Computed values

r2SCAN meta-GGA gives CrFe4 (Fmmm) a minimum Cr–Cr interatomic distance of 2.46 Å and a minimum Fe–Fe interatomic distance of 2.46 Å. r²SCAN+rVV10 predicts that TlAgAcCl5 (C2/c) has an Ag–Cl nearest-neighbor distance of 2.57 Å, an Ac–Cl nearest-neighbor distance of 2.85 Å and a Tl–Cl nearest-neighbor distance of 3.08 Å. r²SCAN+rVV10 predicts that RbCdSbI6 (P312) has a Cd–I nearest-neighbor distance of 2.99 Å, a Sb–I nearest-neighbor distance of 3.03 Å and a Rb–I nearest-neighbor distance of 3.57 Å. r2SCAN meta-GGA gives LaYZn2Ge2 (P63/mmc) a Zn–Ge nearest-neighbor distance of 2.52 Å, an Y–Zn nearest-neighbor distance of 2.92 Å and a La–Ge nearest-neighbor distance of 3.16 Å. r2SCAN meta-GGA gives Sr2CuAu4Al3 (P-4m2) an Au–Al nearest-neighbor distance of 2.55 Å, a Cu–Au nearest-neighbor distance of 2.61 Å and a Sr–Cu nearest-neighbor distance of 3.38 Å. r2SCAN meta-GGA predicts that Sr5Zn4Al (P4/mmm) has a Sr–Zn nearest-neighbor distance of 3.35 Å and a Sr–Al nearest-neighbor distance of 3.42 Å. r²SCAN+rVV10 gives Fr2AgCl7 (I4/mmm) a minimum Cl–Cl interatomic distance of 2.29 Å, an Ag–Cl nearest-neighbor distance of 2.33 Å and a Fr–Cl nearest-neighbor distance of 3.77 Å. r²SCAN+rVV10 predicts that stannic fluoride (P21/c) has a Sn–F nearest-neighbor distance of 1.88 Å. r²SCAN+rVV10 predicts that N2H7I (Pbcn) has a N–H nearest-neighbor distance of 1.02 Å and a H–I nearest-neighbor distance of 2.72 Å. r²SCAN+rVV10 gives Ca3N (P63/mcm) a Ca–N nearest-neighbor distance of 2.40 Å. r2SCAN meta-GGA gives HfTiMoAl (F-43m) a Hf–Al nearest-neighbor distance of 2.82 Å, a Hf–Mo nearest-neighbor distance of 2.82 Å and a Ti–Mo nearest-neighbor distance of 2.82 Å. r²SCAN+rVV10 predicts that K3PaPu2Te6 (C2/m) has a Pa–Te nearest-neighbor distance of 3.12 Å, a Pu–Te nearest-neighbor distance of 3.19 Å and a K–Te nearest-neighbor distance of 3.48 Å.